PET-OMat-S (machine-learned potential) run on tetragonal Ni2Pd2GeSi in #99 finished: elastic stiffness c44 = 56.35 GPa, Poisson's ratio (Hill) = 0.356, speed of sound (longitudinal, polycrystalline) = 5.206 km/s, polycrystalline transverse sound velocity = 2.460 km/s, Debye temperature (elastic) = 347.5 K
PET-OMat-S (machine-learned potential) run on tetragonal Al4Ni2CoNb in #123 finished: elastic stiffness c44 = 100.1 GPa, Poisson's ratio (Hill) = 0.299, speed of sound (longitudinal, polycrystalline) = 6.381 km/s, polycrystalline transverse sound velocity = 3.417 km/s, Debye temperature (elastic) = 478.9 K